First-principles data

Q: What does PBE0-D3(BJ)/SMD//B3LYP-D4 with no outer waters and a literature proton hydration energy give for the aqueous equilibrium [Mg(OH)(H2O)5]⁺ ⇌ [Mg(OH)2(H2O)4] + H⁺ (remark: the same calculation in ωB97M-V/SMD missed its lab check; the method's mean absolute error on like measurements is 4.1 log units)?
A: The negative base-10 logarithm of the acid dissociation constant at 25 °C is 17.8.

Task: estimate the ωB97M-V/SMD//B3LYP-D4 with no outer waters and a literature proton hydration energy result for the reaction [Sb(H3SiO4)(OH)2(H2O)](aq) ⇌ [Sb(H2SiO4)(OH)2(H2O)]⁻(aq) + H⁺(aq) (ligand, in any protonation state: silicate) (remark: this method missed its lab check; the method's mean absolute error on like measurements is 4.1 log units).
Answer: negative base-10 logarithm of the acid dissociation constant at 25 °C 11.0 and standard Gibbs free energy change for the reaction at 25 °C 62.6 kJ mol⁻¹

Q: What does r2SCAN-D4/SMD//B3LYP-D4 with 12 explicit outer waters give for the aqueous equilibrium C6H10NO6⁺ ⇌ C6H9NO6 + H⁺ (ligand, in any protonation state: nitrilotriacetate) (remark: the method's mean absolute error on like measurements is 2.0 log units; a structure keeps a stray imaginary mode)?
A: The negative base-10 logarithm of the acid dissociation constant at 25 °C is 0.0.

Task: estimate the ωB97M-V/SMD//B3LYP-D4 with no outer waters and a literature proton hydration energy result for the reaction [Zr(C2O4)(OH)2(H2O)3](aq) ⇌ [Zr(C2O4)(OH)3(H2O)]⁻(aq) + H2O + H⁺(aq) (ligand, in any protonation state: oxalate) (remark: this method missed its lab check; the method's mean absolute error on like measurements is 4.1 log units).
Answer: negative base-10 logarithm of the acid dissociation constant at 25 °C 1.2 and standard Gibbs free energy change for the reaction at 25 °C 7.1 kJ mol⁻¹

Task: estimate the ωB97M-V/SMD//B3LYP-D4 with 12 explicit outer waters result for the dissociation of aqueous [Ga(HO2)(H2O)5]²⁺ into [Ga(HO2)(OH)(H2O)4]⁺ and H⁺ (ligand, in any protonation state: peroxide) (remark: this method missed its lab check; the method's mean absolute error on like measurements is 1.6 log units).
Answer: negative base-10 logarithm of the acid dissociation constant at 25 °C 5.7 and standard Gibbs free energy change for the reaction at 25 °C 32.8 kJ mol⁻¹

Task: estimate the PBE0-D3(BJ)/SMD//B3LYP-D4 with 12 explicit outer waters result for the reaction [MoO2(H2PO4)(OH)(H2O)2](aq) ⇌ [MoO2(HPO4)(OH)(H2O)2]⁻(aq) + H⁺(aq) (ligand, in any protonation state: phosphate) (remark: the same calculation in ωB97M-V/SMD missed its lab check; the method's mean absolute error on like measurements is 2.2 log units).
Answer: negative base-10 logarithm of the acid dissociation constant at 25 °C -0.6

Q: What does LC-ωPBE-D3(BJ)/SMD//B3LYP-D4 with no outer waters and a literature proton hydration energy give for the formation of neutral [Mg(HPO4)(H2O)5] and H⁺ from the [Mg(H2PO4)(H2O)5]⁺ cation in water (ligand, in any protonation state: phosphate) (remark: the same calculation in ωB97M-V/SMD missed its lab check; the method's mean absolute error on like measurements is 4.1 log units)?
A: The negative base-10 logarithm of the acid dissociation constant at 25 °C is 6.5.

Q: What does ωB97M-V/SMD//B3LYP-D4 with 12 explicit outer waters give for the reaction [Si(C2O4)2(H2O)2](aq) ⇌ [Si(C2O4)2(OH)(H2O)]⁻(aq) + H⁺(aq) (ligand, in any protonation state: oxalate) (remark: this method missed its lab check; the method's mean absolute error on like measurements is 1.6 log units)?
A: The negative base-10 logarithm of the acid dissociation constant at 25 °C is 1.9 and the standard Gibbs free energy change for the reaction at 25 °C is 11.1 kJ mol⁻¹.

Task: estimate the r2SCAN-D4/SMD//B3LYP-D4 with 12 explicit outer waters result for the reaction [Ru(HO2)(OH)3(H2O)2](aq) ⇌ [Ru(HO2)(OH)4(H2O)]⁻(aq) + H⁺(aq) (ligand, in any protonation state: peroxide) (remark: the same calculation in ωB97M-V/SMD missed its lab check; the method's mean absolute error on like measurements is 2.6 log units).
Answer: negative base-10 logarithm of the acid dissociation constant at 25 °C 4.1

Q: What does PBE0-D3(BJ)/SMD//B3LYP-D4 with no outer waters and a literature proton hydration energy give for the aqueous equilibrium [In(NH3)(H2O)5]³⁺ ⇌ [In(NH3)(OH)(H2O)4]²⁺ + H⁺ (remark: the same calculation in ωB97M-V/SMD missed its lab check; the method's mean absolute error on like measurements is 4.1 log units)?
A: The negative base-10 logarithm of the acid dissociation constant at 25 °C is 1.6.

Task: estimate the r2SCAN-D4/SMD//B3LYP-D4 with 12 explicit outer waters result for the formation of neutral [Mn(OH)3(H2O)3] and H⁺ from the [Mn(OH)2(H2O)4]⁺ cation in water (remark: the same calculation in ωB97M-V/SMD missed its lab check; the method's mean absolute error on like measurements is 2.6 log units).
Answer: negative base-10 logarithm of the acid dissociation constant at 25 °C 4.0

Q: What does PBE0-D3(BJ)/SMD//B3LYP-D4 with no outer waters and a literature proton hydration energy give for the aqueous-phase deprotonation reaction C3H5N2⁺ → C3H4N2 + H⁺ (ligand, in any protonation state: imidazole) (remark: the same calculation in ωB97M-V/SMD missed its lab check; the method's mean absolute error on like measurements is 3.8 log units)?
A: The negative base-10 logarithm of the acid dissociation constant at 25 °C is 6.9.

Task: estimate the r2SCAN-D4/SMD//B3LYP-D4 with no outer waters and a literature proton hydration energy result for the formation of neutral [Zn(CH2N5)(OH)(H2O)2] from [Zn(CH2N5)(H2O)5]⁺ in aqueous solution with release of H⁺ and 2 H2O (ligand, in any protonation state: 5-aminotetrazolate) (remark: the same calculation in ωB97M-V/SMD missed its lab check; the method's mean absolute error on like measurements is 4.0 log units).
Answer: negative base-10 logarithm of the acid dissociation constant at 25 °C 8.7

Task: estimate the DLPNO-CCSD(T)/CBS//B3LYP-D4 plus ωB97M-V/SMD solvation with no outer waters and a literature proton hydration energy result for the reaction [Ge(C3H3O4)(OH)3] + H2O ⇌ [Ge(C3H2O4)(OH)3(H2O)]⁻ + H⁺ in aqueous solution (ligand, in any protonation state: malonate) (remark: the same calculation in ωB97M-V/SMD missed its lab check; the method's mean absolute error on like measurements is 4.4 log units).
Answer: negative base-10 logarithm of the acid dissociation constant at 25 °C 8.0

Task: estimate the r2SCAN-D4/SMD//B3LYP-D4 with 12 explicit outer waters result for the dissociation of aqueous [Al(C2H3O2)(H2O)5]²⁺ into [Al(C2H3O2)(OH)(H2O)4]⁺ and H⁺ (ligand, in any protonation state: acetate) (remark: the same calculation in ωB97M-V/SMD missed its lab check; the method's mean absolute error on like measurements is 2.6 log units).
Answer: negative base-10 logarithm of the acid dissociation constant at 25 °C 1.8

Q: What does ωB97M-V/SMD//B3LYP-D4 with 12 explicit outer waters give for the aqueous equilibrium [Bi(OH)2(H2O)4]⁺ ⇌ [Bi(OH)3(H2O)] + 2 H2O + H⁺ (remark: this method missed its lab check; the method's mean absolute error on like measurements is 1.6 log units)?
A: The negative base-10 logarithm of the acid dissociation constant at 25 °C is 6.7 and the standard Gibbs free energy change for the reaction at 25 °C is 38.2 kJ mol⁻¹.

Q: What does DLPNO-CCSD(T)/CBS//B3LYP-D4 plus ωB97M-V/SMD solvation with no outer waters and a literature proton hydration energy give for the ionization of aqueous C3H4N2 to C3H3N2⁻ and H⁺ (ligand, in any protonation state: imidazole) (remark: the same calculation in ωB97M-V/SMD missed its lab check; the method's mean absolute error on like measurements is 3.2 log units)?
A: The negative base-10 logarithm of the acid dissociation constant at 25 °C is 18.2.

Q: What does ωB97M-V/SMD//B3LYP-D4 with no outer waters and a literature proton hydration energy give for the acid ionization reaction C6H5O2⁻(aq) ⇌ H⁺(aq) + C6H4O2²⁻(aq) (ligand, in any protonation state: catecholate) (remark: this method missed its lab check; the method's mean absolute error on like measurements is 3.0 log units)?
A: The negative base-10 logarithm of the acid dissociation constant at 25 °C is 21.6 and the standard Gibbs free energy change for the reaction at 25 °C is 123.6 kJ mol⁻¹.

Q: What does ωB97M-V/C-PCM//B3LYP-D4 with no outer waters and a literature proton hydration energy give for the reaction [SbF(OH)5]⁻(aq) ⇌ [SbOF(OH)4]²⁻(aq) + H⁺(aq) (remark: the same calculation in ωB97M-V/SMD missed its lab check)?
A: The negative base-10 logarithm of the acid dissociation constant at 25 °C is 24.9.

Task: estimate the r2SCAN-D4/SMD//B3LYP-D4 with 12 explicit outer waters result for the formation of neutral [In(SO4)(OH)(H2O)4] and H⁺ from the [In(SO4)(H2O)5]⁺ cation in water (ligand, in any protonation state: sulfate) (remark: the same calculation in ωB97M-V/SMD missed its lab check; the method's mean absolute error on like measurements is 2.6 log units).
Answer: negative base-10 logarithm of the acid dissociation constant at 25 °C 4.1

Q: What does ωB97M-V/SMD//B3LYP-D4 with no outer waters and a literature proton hydration energy give for the acid dissociation [AlF3(H2O)3] ⇌ [AlF3(OH)]⁻ + H⁺ + 2 H2O in water (remark: this method missed its lab check; the method's mean absolute error on like measurements is 4.1 log units)?
A: The negative base-10 logarithm of the acid dissociation constant at 25 °C is -0.7 and the standard Gibbs free energy change for the reaction at 25 °C is -3.9 kJ mol⁻¹.

Q: What does ωB97M-V/C-PCM//B3LYP-D4 with no outer waters and a literature proton hydration energy give for the aqueous equilibrium [Pb(C2H3N3)(H2O)5]²⁺ ⇌ [Pb(C2H2N3)(H2O)3]⁺ + 2 H2O + H⁺ (ligand, in any protonation state: 1,2,4-triazole) (remark: the same calculation in ωB97M-V/SMD missed its lab check)?
A: The negative base-10 logarithm of the acid dissociation constant at 25 °C is 4.9.

Q: What does ωB97M-V/SMD//B3LYP-D4 with 12 explicit outer waters plus a DLPNO-CCSD(T) correction found without them give for the reaction [NbOF(OH)2(H2O)2](aq) ⇌ [NbOF(OH)3(H2O)]⁻(aq) + H⁺(aq) (remark: the same calculation in ωB97M-V/SMD missed its lab check; the method's mean absolute error on like measurements is 1.9 log units)?
A: The negative base-10 logarithm of the acid dissociation constant at 25 °C is 8.5.

Task: estimate the DLPNO-CCSD(T)/CBS//B3LYP-D4 plus ωB97M-V/SMD solvation with no outer waters and a literature proton hydration energy result for the reaction [SnCl2(OH)2(H2O)2](aq) ⇌ [SnCl2(OH)3(H2O)]⁻(aq) + H⁺(aq) (remark: the same calculation in ωB97M-V/SMD missed its lab check; the method's mean absolute error on like measurements is 4.4 log units).
Answer: negative base-10 logarithm of the acid dissociation constant at 25 °C 2.3

Q: What does r2SCAN-D4/SMD//B3LYP-D4 with no outer waters and a literature proton hydration energy give for the dissociation of aqueous [Ru(H2PO4)(H2O)5]²⁺ into [Ru(HPO4)(H2O)5]⁺ and H⁺ (ligand, in any protonation state: phosphate) (remark: the same calculation in ωB97M-V/SMD missed its lab check; the method's mean absolute error on like measurements is 4.0 log units)?
A: The negative base-10 logarithm of the acid dissociation constant at 25 °C is -4.0.

Task: estimate the ωB97M-V/SMD//B3LYP-D4 with no outer waters and a literature proton hydration energy result for the reaction [Hf(C2O4)(OH)2(H2O)3](aq) ⇌ [Hf(C2O4)(OH)3(H2O)]⁻(aq) + H2O + H⁺(aq) (ligand, in any protonation state: oxalate) (remark: this method missed its lab check; the method's mean absolute error on like measurements is 4.1 log units).
Answer: negative base-10 logarithm of the acid dissociation constant at 25 °C 0.9 and standard Gibbs free energy change for the reaction at 25 °C 5.1 kJ mol⁻¹

Task: estimate the PBE0-D3(BJ)/SMD//B3LYP-D4 with no outer waters and a literature proton hydration energy result for the reaction [WO2(C3H3O4)(OH)(H2O)](aq) ⇌ [WO2(C3H2O4)(OH)(H2O)]⁻(aq) + H⁺(aq) (ligand, in any protonation state: malonate) (remark: the same calculation in ωB97M-V/SMD missed its lab check; the method's mean absolute error on like measurements is 4.1 log units).
Answer: negative base-10 logarithm of the acid dissociation constant at 25 °C -1.3

Task: estimate the LC-ωPBE-D3(BJ)/SMD//B3LYP-D4 with no outer waters and a literature proton hydration energy result for the reaction [GeCl(OH)3] + H2O ⇌ [GeCl(OH)4]⁻ + H⁺ in aqueous solution (remark: the same calculation in ωB97M-V/SMD missed its lab check; the method's mean absolute error on like measurements is 4.1 log units).
Answer: negative base-10 logarithm of the acid dissociation constant at 25 °C 6.7

Q: What does PBE0-D3(BJ)/SMD//B3LYP-D4 with no outer waters and a literature proton hydration energy give for the aqueous ionization of [Ce(C2O4)(H2O)6]⁺ to [Ce(C2O4)(OH)(H2O)4] and H⁺ accompanied by H2O loss (ligand, in any protonation state: oxalate) (remark: the same calculation in ωB97M-V/SMD missed its lab check; the method's mean absolute error on like measurements is 4.1 log units; a structure keeps a stray imaginary mode)?
A: The negative base-10 logarithm of the acid dissociation constant at 25 °C is 10.1.

Task: estimate the r2SCAN-D4/SMD//B3LYP-D4 with no outer waters and a literature proton hydration energy result for the aqueous equilibrium [Ru(NH3)4(H2O)2]³⁺ ⇌ [Ru(NH3)4(OH)(H2O)]²⁺ + H⁺ (remark: the same calculation in ωB97M-V/SMD missed its lab check; the method's mean absolute error on like measurements is 4.0 log units).
Answer: negative base-10 logarithm of the acid dissociation constant at 25 °C -1.3

Q: What does DLPNO-CCSD(T)/CBS//B3LYP-D4 plus ωB97M-V/SMD solvation with no outer waters and a literature proton hydration energy give for the ionization of aqueous C6H13NO4 to C6H12NO4⁻ and H⁺ (ligand, in any protonation state: bicinate) (remark: the same calculation in ωB97M-V/SMD missed its lab check; the method's mean absolute error on like measurements is 3.2 log units)?
A: The negative base-10 logarithm of the acid dissociation constant at 25 °C is 13.7.

Task: estimate the ωB97M-V/C-PCM//B3LYP-D4 with no outer waters and a literature proton hydration energy result for the aqueous equilibrium [Hf(OH)5(H2O)]⁻ ⇌ [Hf(OH)6]²⁻ + H⁺ (remark: the same calculation in ωB97M-V/SMD missed its lab check).
Answer: negative base-10 logarithm of the acid dissociation constant at 25 °C 15.2